{"compound": "SrTiO3–BaZrO3 perovskite superlattice with (110) orientation", "system": "2/2 cation-layer stacking, stress-free", "method": "HSE06 on r2SCAN+rVV10 geometries", "remark": "not checked against measurements", "total energy minus the combined energy of 0.5 SrTiO3 and 0.5 BaZrO3, each in the perovskite structure [meV per formula unit]": 126.6}